When Pd₇GeSi₆ [P4/mmm, No. 123] is calculated with r2SCAN (remark: doubtful: it includes the strain energy of another functional's geometry), the formation enthalpy is -0.19 eV per atom. We ran PBEsol on CuZrGe₂ [P4/nmm, No. 129] and found that its formation enthalpy is -0.57 eV per atom. When Sn₈PdCuLa₄ [Cm, No. 8] is calculated with SOGGA (remark: doubtful: it includes the strain energy of another functional's geometry), the formation enthalpy is -0.75 eV per atom. When In2Al4N3Sb3 [P3m1] is calculated with HSE06 (remark: doubtful: it includes the strain energy of another functional's geometry), the formation enthalpy is -0.23 eV per atom. We ran r2SCAN on ordered Pb₂SnS₁.₅Se₁.₅ [Cm, No. 8] and found that its formation enthalpy is -0.59 eV per atom. We ran r²SCAN+D3(BJ)-ATM on C14H4Te12 [P-1] (remark: doubtful: it includes the strain energy of another functional's geometry) and found that its formation enthalpy is 0.63 eV per atom. We ran RPA@r²SCAN on SnS [P63/mmc] (remark: doubtful: it includes the strain energy of another functional's geometry) and found that its formation enthalpy is -0.39 eV per atom. Measurements on SnS (Pnma) find a formation enthalpy of -100 kJ/mol (298 K). We ran r²SCAN+rVV10 on W₂Ba₄SO₇ [C2/m, No. 12] and found that its formation enthalpy is -2.47 eV per atom. We ran SOGGA on TaAg5 [C2/m] and found that its formation enthalpy is 0.18 eV per atom. We ran r²SCAN+rVV10 on SnCdSeTe [P3m1, No. 156] and found that its formation enthalpy is -0.32 eV per atom. We ran SevenNet-l3i5 (machine-learned potential) on Pt₆Co₅Mo [Immm, No. 71] and found that its formation enthalpy is -0.17 eV per atom. When ordered Hf₃Ge₀.₅Si₀.₅ [Pm-3, No. 200] is calculated with HSE06, the formation enthalpy is -0.20 eV per atom. When Ba3FeSb2O6 [P-3m1] is calculated with rMS-RPBEl (remark: doubtful: it includes the strain energy of another functional's geometry), the formation enthalpy is -1.70 eV per atom. We ran SCAN on SnPbSeTe [Amm2, No. 38] (remark: doubtful: it includes the strain energy of another functional's geometry) and found that its formation enthalpy is -0.37 eV per atom. When titanium nitride [P-6m2, No. 187] is calculated with MACE-MPA-0 (machine-learned potential), the formation enthalpy is -1.47 eV per atom. In the lab, TiN (Fm-3m) shows a formation enthalpy of -80 kcal/mol, or -1.73 eV/atom (298 K). We ran WC on MoCu3 [Pmmn] (remark: doubtful: it includes the strain energy of another functional's geometry) and found that its formation enthalpy is 0.34 eV per atom.